Calculated properties

An O atom (bonded to 3 Ga at 1.84 to 1.90 Å) in amorphous oxide of In and Ga in the atomic ratio 1:1 (defect-free, quenched sample 5) was studied in HSE06 on r2SCAN geometries (remark: such values missed their lab check; a learned potential made the glass), where its oxygen-17 quadrupolar coupling C_Q equals 5.83 MHz.

An O atom (bonded to 2 In and 2 Zn; 3.70 Å from the defect) at an O vacancy (charge +2; the missing O was bonded to 2 In and 2 Zn; nearest metals In at 2.1 Å, Zn at 2.4 Å, In at 2.5 Å, Zn at 2.7 Å and Zn at 2.9 Å) in amorphous InGaZnO_x (In/Ga/Zn molar ratio 5/1/3) was studied in HSE06 on r2SCAN geometries (remark: such values missed their lab check; a learned potential made the glass; includes a lasting rearrangement of the glass), where its oxygen-17 quadrupolar coupling C_Q equals 1.68 MHz.

Within HSE06 on r2SCAN geometries, an O atom (bonded to 2 In and 1 Ga; 3.97 Å from the defect) at an O vacancy (charge +2; the missing O was bonded to 1 In and 2 Ga; nearest metals Ga at 2.1 Å, In at 2.1 Å, Ga at 2.2 Å, Ga at 2.6 Å and Ga at 3.4 Å) in amorphous oxide of In and Ga in the atomic ratio 1:2 (remark: such values missed their lab check; a learned potential made the glass) is found to have an oxygen-17 quadrupolar coupling C_Q of 5.61 MHz.

An O atom (bonded to 3 In; to 4 In without the defect; 3.49 Å from the defect) at interstitial H (charge -1; as a hydroxyl; nearest metals In at 2.5 Å, In at 2.6 Å, In at 2.8 Å, In at 2.9 Å and In at 3.3 Å) in amorphous In₂O₃ (a-In₂O₃) was studied in HSE06 on r2SCAN geometries (remark: such values missed their lab check; a learned potential made the glass; it may ionize in a larger cell; metals trap two of the electrons, and in HSE06 such forms are almost never as stable as charge +1), where its oxygen-17 quadrupolar coupling C_Q equals 4.94 MHz.

An O atom (bonded to 1 In, 2 Ga and 1 Zn; 3.71 Å from the defect) at an O vacancy (charge 0; the missing O was bonded to 2 Ga and 1 Zn; nearest metals Ga at 1.6 Å, Zn at 1.7 Å, Ga at 2.2 Å, Ga at 2.6 Å and In at 3.3 Å) in amorphous In-Ga-Zn oxide (In:Ga:Zn = 1:4:1) was studied in LAK on r2SCAN geometries (remark: such values missed their lab check; a learned potential made the glass; the sign means little, as η is near 1), where its oxygen-17 quadrupolar coupling C_Q equals 1.66 MHz.

An O atom (bonded to 3 Ga at 1.83 to 1.95 Å) (the 3rd highest in coupling of 3 such) in amorphous In-Ga oxide (In:Ga = 1:5) (defect-free, quenched sample 7) was studied in DFT (r2SCAN) (remark: such values missed their lab check; a learned potential made the glass), where its oxygen-17 quadrupolar coupling C_Q equals 4.47 MHz and its EFG asymmetry parameter η equals 0.36.

An O atom (bonded to 2 Ga and 1 Zn at 1.83 to 1.94 Å) in amorphous Ga-Zn oxide (Ga:Zn = 5:1) (defect-free, quenched sample 3) was studied in HSE06 on r2SCAN geometries (remark: such values missed their lab check; a learned potential made the glass), where its oxygen-17 quadrupolar coupling C_Q equals 5.81 MHz.

Within DFT (r2SCAN), an O atom (bonded to 1 In and 3 Zn; to 1 In, 1 Ga and 2 Zn without the defect; 3.60 Å from the defect) at an O vacancy (charge 0; the missing O was bonded to 2 Ga and 1 Zn; nearest metals Ga at 1.0 Å, Ga at 2.0 Å, Zn at 2.4 Å, Zn at 3.1 Å and Zn at 3.6 Å) in amorphous InGaZnO_x (In/Ga/Zn molar ratio 1/3/6) (remark: such values missed their lab check; a learned potential made the glass; the sign means little, as η is near 1) is found to have an oxygen-17 quadrupolar coupling C_Q of -1.79 MHz and an EFG asymmetry parameter η of 0.92.

An O atom (bonded to 3 Ga; 3.14 Å from the defect) at an O vacancy holding two H (charge +2; as one H on metal and a hydroxyl; the missing O was bonded to 3 Ga; nearest metals Ga at 1.8 Å, Ga at 1.8 Å, Ga at 2.3 Å, Ga at 2.9 Å and Ga at 3.3 Å) in amorphous Ga₂O₃ (a-Ga₂O₃) was studied in DFT (r2SCAN) (remark: such values missed their lab check; a learned potential made the glass), where its oxygen-17 quadrupolar coupling C_Q equals 4.50 MHz and its EFG asymmetry parameter η equals 0.57.

An O atom (bonded to 2 Ga and 1 Zn; 2.91 Å from the defect) at interstitial H (charge +1; as a hydroxyl; nearest metals Zn at 2.3 Å, Zn at 2.5 Å, Ga at 2.6 Å, Zn at 2.8 Å and Ga at 2.9 Å) in amorphous Ga-Zn oxide (Ga:Zn = 1:2) was studied in LAK on r2SCAN geometries (remark: such values missed their lab check; a learned potential made the glass; includes a lasting rearrangement of the glass), where its oxygen-17 quadrupolar coupling C_Q equals 4.42 MHz.

Within HSE06 on r2SCAN geometries, an O atom (bonded to 3 Ga; 3.57 Å from the defect) at an O vacancy (charge 0; the missing O was bonded to 2 In and 2 Ga; nearest metals In at 1.9 Å, Ga at 1.9 Å, Ga at 2.4 Å, In at 2.4 Å and In at 3.6 Å) in amorphous InGaZnO_x (In/Ga/Zn molar ratio 2/3/1) (remark: such values missed their lab check; a learned potential made the glass) is found to have an oxygen-17 quadrupolar coupling C_Q of 4.58 MHz.

An O atom (bonded to 3 In; 2.88 Å from the defect) at an O vacancy holding two H (charge 0; as two H on metals; the missing O was bonded to 3 In; nearest metals In at 1.8 Å, In at 2.3 Å, In at 2.4 Å, In at 3.1 Å and In at 3.3 Å) in amorphous oxide of In and Zn in the atomic ratio 5:1 was studied in HSE06 on r2SCAN geometries (remark: such values missed their lab check; a learned potential made the glass), where its oxygen-17 quadrupolar coupling C_Q equals 5.81 MHz.

Within DFT (r2SCAN), an O atom (bonded to 2 In and 1 Ga at 1.82 to 2.19 Å) in amorphous In-Ga-Zn oxide (In:Ga:Zn = 1:2:1) (defect-free, quenched sample 8) (remark: such values missed their lab check; a learned potential made the glass) is found to have an oxygen-17 quadrupolar coupling C_Q of 5.27 MHz and an EFG asymmetry parameter η of 0.54.

Within HSE06 on r2SCAN geometries, an O atom (bonded to 2 Ga and 1 Zn; 3.20 Å from the defect) at an O vacancy (charge 0; the missing O was bonded to 2 Ga and 1 Zn; nearest metals Ga at 1.6 Å, Zn at 1.7 Å, Ga at 2.8 Å, Zn at 3.0 Å and Ga at 3.2 Å) in amorphous Ga-Zn oxide (Ga:Zn = 1:1) (remark: such values missed their lab check; a learned potential made the glass) is found to have an oxygen-17 quadrupolar coupling C_Q of 5.65 MHz.

Within DFT (r2SCAN), an O atom (bonded to 2 In and 1 Zn at 1.88 to 2.09 Å) in amorphous InGaZnO_x (In/Ga/Zn molar ratio 2/1/3) (defect-free, quenched sample 4) (remark: such values missed their lab check; a learned potential made the glass) is found to have an oxygen-17 quadrupolar coupling C_Q of 5.37 MHz and an EFG asymmetry parameter η of 0.53.

An O atom (bonded to 3 Ga at 1.86 to 1.93 Å) in amorphous oxide of Ga and Zn in the atomic ratio 2:1 (defect-free, quenched sample 4) was studied in HSE06 on r2SCAN geometries (remark: such values missed their lab check; a learned potential made the glass), where its oxygen-17 quadrupolar coupling C_Q equals 6.05 MHz.

Within HSE06 on r2SCAN geometries, an O atom (bonded to 1 In and 3 Zn; 2.70 Å from the defect) at an O vacancy with one H 3.9 Å away (charge -1; as H on metal; the missing O was bonded to 1 In and 3 Zn; the metals nearest to the vacant site are In at 1.7 Å, Zn at 1.8 Å, In at 2.4 Å, In at 2.5 Å and Zn at 3.2 Å) in amorphous oxide of In and Zn in the atomic ratio 1:2 (remark: such values missed their lab check; a learned potential made the glass; it may ionize in a larger cell; metals trap two of the electrons, and in HSE06 such forms are almost never as stable as charge +1; includes a lasting rearrangement of the glass) is found to have an oxygen-17 quadrupolar coupling C_Q of -1.95 MHz.

Within HSE06 on r2SCAN geometries, an O atom (bonded to 4 In at 2.21 to 2.40 Å) in amorphous oxide of In and Zn in the atomic ratio 2:1 (defect-free, quenched sample 6) (remark: such values missed their lab check; a learned potential made the glass) is found to have an oxygen-17 quadrupolar coupling C_Q of 2.57 MHz.

An O atom (bonded to 2 Ga and 1 Zn at 1.82 to 2.04 Å) in amorphous InGaZnO_x (In/Ga/Zn molar ratio 1/3/2) (defect-free, quenched sample 8) was studied in DFT (r2SCAN) (remark: such values missed their lab check; a learned potential made the glass), where its oxygen-17 quadrupolar coupling C_Q equals 5.63 MHz and its EFG asymmetry parameter η equals 0.57.

Within LAK on r2SCAN geometries, an O atom (bonded to 4 In; 3.58 Å from the defect) at an O vacancy (charge +2; the missing O was bonded to 2 In and 1 Ga; nearest metals In at 2.3 Å, Ga at 2.3 Å, In at 2.4 Å, Ga at 3.2 Å and In at 3.4 Å) in amorphous oxide of In and Ga in the atomic ratio 3:1 (remark: such values missed their lab check; a learned potential made the glass; includes a lasting rearrangement of the glass; the sign means little, as η is near 1) is found to have an oxygen-17 quadrupolar coupling C_Q of -1.84 MHz.

An O atom (bonded to 2 In and 2 Ga at 1.87 to 2.40 Å) in amorphous InGaZnO_x (In/Ga/Zn molar ratio 5/1/6) (defect-free, quenched sample 6) was studied in HSE06 on r2SCAN geometries (remark: such values missed their lab check; a learned potential made the glass), where its oxygen-17 quadrupolar coupling C_Q equals 3.12 MHz.

An O atom (bonded to 3 In and 1 Zn; 2.56 Å from the defect) at interstitial H (charge +1; as a hydroxyl; nearest metals Zn at 2.4 Å, In at 2.5 Å, Zn at 2.7 Å, In at 2.8 Å and Ga at 2.8 Å) in amorphous In-Ga-Zn oxide (In:Ga:Zn = 3:1:2) was studied in DFT (r2SCAN) (remark: such values missed their lab check; a learned potential made the glass), where its oxygen-17 quadrupolar coupling C_Q equals -2.07 MHz and its EFG asymmetry parameter η equals 0.35.

Within HSE06 on r2SCAN geometries, an O atom (bonded to 1 In, 1 Ga and 1 Zn at 1.82 to 2.13 Å) in amorphous InGaZnO_x (In/Ga/Zn molar ratio 3/1/1) (defect-free, quenched sample 8) (remark: such values missed their lab check; a learned potential made the glass) is found to have an oxygen-17 quadrupolar coupling C_Q of 4.61 MHz.

An O atom (bonded to 2 In and 1 Ga; to 3 In and 1 Ga without the defect; 3.21 Å from the defect) at an O vacancy holding two H (charge +2; as one H on metal and a hydroxyl; the missing O was bonded to 2 Ga and 1 Zn; nearest metals Ga at 1.8 Å, Zn at 1.9 Å, Ga at 2.8 Å, Ga at 3.2 Å and In at 3.5 Å) in amorphous InGaZnO_x (In/Ga/Zn molar ratio 10/1/1) was studied in LAK on r2SCAN geometries (remark: such values missed their lab check; a learned potential made the glass), where its oxygen-17 quadrupolar coupling C_Q equals 4.18 MHz.

Within DFT (r2SCAN), an O atom (of a hydroxyl; neighbours Ga at 1.94 Å (which has 5 O), In at 2.31 Å (6 O); H at 0.968 Å; 0.97 Å from the defect) at interstitial H (charge +1; as a hydroxyl; nearest metals Ga at 2.4 Å, Ga at 2.6 Å, In at 2.8 Å, In at 3.1 Å and Zn at 3.3 Å) in a-InGaZnO₄ at a low density of 5.24 g/cm³ (remark: such values missed their lab check; a learned potential made the glass; includes a lasting rearrangement of the glass) is found to have an oxygen-17 quadrupolar coupling C_Q of -6.77 MHz and an EFG asymmetry parameter η of 0.84.

An O atom (bonded to 2 In and 1 Zn at 1.88 to 2.07 Å) in amorphous InGaZnO_x (In/Ga/Zn molar ratio 3/2/1) (defect-free, quenched sample 4) was studied in HSE06 on r2SCAN geometries (remark: such values missed their lab check; a learned potential made the glass), where its oxygen-17 quadrupolar coupling C_Q equals 6.29 MHz.

Within HSE06 on r2SCAN geometries, an O atom (bonded to 4 Zn; 3.74 Å from the defect) (the lower in coupling of 2 such) at an O vacancy (charge 0; the missing O was bonded to 4 Zn; nearest metals Zn at 1.5 Å, Zn at 1.5 Å, Zn at 1.9 Å, Zn at 2.4 Å and Zn at 3.4 Å) in amorphous Ga-Zn oxide (Ga:Zn = 1:5) (remark: such values missed their lab check; a learned potential made the glass) is found to have an oxygen-17 quadrupolar coupling C_Q of -2.56 MHz.

An O atom (bonded to 4 In; 3.19 Å from the defect) at an O vacancy (charge +2; the missing O was bonded to 2 In and 1 Ga; nearest metals Ga at 2.0 Å, In at 2.3 Å, In at 2.5 Å, Ga at 2.7 Å and In at 3.0 Å) in amorphous oxide of In and Ga in the atomic ratio 2:1 was studied in DFT (r2SCAN) (remark: such values missed their lab check; a learned potential made the glass), where its oxygen-17 quadrupolar coupling C_Q equals -2.25 MHz and its EFG asymmetry parameter η equals 0.84.